First-principles data

* CdBeSSe in Pmn21, +0.8% (001) biaxial strain: DD-r2SCANH calculated smallest direct gap 3.516 eV